{"compound": "beta-Ti3Au", "space_group": "Pm-3n", "method": "DFT-r2SCAN", "DOS near EF (about ±0.4 eV) [states/eV per atom]": 0.998}
{"compound": "Ga3AsSb2", "space_group": "P3m1", "system": "Zn substituting for Ga (next to 3 As and 1 Sb), 1 in 12", "method": "DFT-r2SCAN", "DOS near EF (about ±0.4 eV) [states/eV per atom]": 0.134}